Calculated properties

Intact adsorbed MoO2Cl2 on hydroxylated m-HfO₂(1̄11) with 2.3 terminal OH, 2.3 bridging OH and 2.3 H₂O per nm² (adsorbed at an areal density of 0.76/nm²) was studied in r2SCAN on r2SCAN+rVV10 geometries (remark: a bond of the surface opens), where its vacuum-level shift upon adsorption (vs. the adsorbate-free surface) equals 0.58 eV.